Calculated properties

| compound | symmetry | method | energy of formation [eV per atom] |
|---|---|---|---|
| W3Pt | No. 221 | PBEsol | -0.02 |